| Compound | Symmetry | System | Method | Remark | Result |
|---|---|---|---|---|---|
| PdNi3Ge2Si2 | Pm | -1.5% biaxial strain in the (010) plane | AM05 | - | average DOS within approximately ±0.2 eV of the Fermi level 0.288 states/eV per atom |
| HfZrMoNb2N5 | Imm2 | - | DFT (r2SCAN) | - | average DOS within approximately ±0.2 eV of the Fermi level 0.344 states/eV per atom |
| ReSeTe | - | sheet | DFT (LDA) | - | average DOS within approximately ±0.2 eV of the Fermi level 0.295 states/eV per atom |
| Li₄BaMgSi₂ | Pmm2 | (100) plane strained biaxially by -2.4% | DFT-PBEsol | doubtful: the average over energy may be far from the value at the Fermi level itself, and can even change the other way | average DOS within approximately ±0.2 eV of the Fermi level 0.159 states/eV per atom |
| BP | P-6m2 | started as WC type | GFN1-xTB (tight binding) | - | average DOS within approximately ±0.2 eV of the Fermi level 0.418 states/eV per atom; average v_F 10.34 10⁵ m/s; E − E_WZ 1141 meV atom⁻¹ |
| LiAg7 | Fm-3m | - | DFT (LDA) | - | average DOS within approximately ±0.2 eV of the Fermi level 0.276 states/eV per atom; shear modulus (VRH average) 39.84 GPa; Young's modulus E in the Hill approximation 107.6 GPa; elastic modulus C11 147.4 GPa; elastic modulus C12 106.3 GPa; elastic modulus C44 61.88 GPa |
| Zr₅Al₂C₃ | R3̄m | under uniaxial strain of +1.5% in the [112̄0] direction | DFT (r2SCAN) | - | average DOS within approximately ±0.2 eV of the Fermi level 0.276 states/eV per atom; elastic strain energy 3.173 meV atom⁻¹; uniaxial stress (tension positive) 4.012 GPa |
| CuGaSn | I4mm | - | r²SCAN+D3(BJ) | - | average DOS within approximately ±0.2 eV of the Fermi level 0.368 states/eV per atom; average v_F 12.17 10⁵ m/s |
| Ta₂Nb₄C₃ | Cm | - | DFT (r2SCAN) | - | average DOS within approximately ±0.2 eV of the Fermi level 0.239 states/eV per atom; energy relative to the C2/m ordering with 50% unlike pairs -0.655 meV atom⁻¹ |
| NiMoP₂ | P6₃/mmc | under uniaxial strain of +2.4% in the [0001] direction | DFT (r2SCAN) | - | average DOS within approximately ±0.2 eV of the Fermi level 0.271 states/eV per atom; elastic strain energy 6.089 meV atom⁻¹; uniaxial stress (tension positive) 5.971 GPa |
| AlB2-type ScB₂ | P6/mmm | - | DFT (LDA) | - | average DOS within approximately ±0.2 eV of the Fermi level 0.302 states/eV per atom; average v_F 6.070 10⁵ m/s |
| NbAg | Pmma | cell parameters taken from NbRh | DFT (r2SCAN) | - | average DOS within approximately ±0.2 eV of the Fermi level 0.630 states/eV per atom; average v_F 5.003 10⁵ m/s |
| RhCo | P6̄m2 | (101̄0) plane strained biaxially by -1.2% | DFT-PBE | - | average DOS within approximately ±0.2 eV of the Fermi level 1.103 states/eV per atom; average v_F 3.584 10⁵ m/s; degree of spin polarisation around E_F -9.87 %; largest local spin magnetic moment μ_spin 1.935 μB |
| Ni₄AlSi | P6̄m2 | - | DFT (LDA) | - | average DOS within approximately ±0.2 eV of the Fermi level 0.540 states/eV per atom |
| ordered Hf₀.₅Ti₀.₅FeH | Amm2 | - | PBE+rVV10L | - | average DOS within approximately ±0.2 eV of the Fermi level 0.760 states/eV per atom; degree of spin polarisation around E_F -13.13 %; largest local spin magnetic moment μ_spin 0.311 μB |
| GePb₇ | P4̄3m | - | DFT-PBE | - | average DOS within approximately ±0.2 eV of the Fermi level 0.299 states/eV per atom |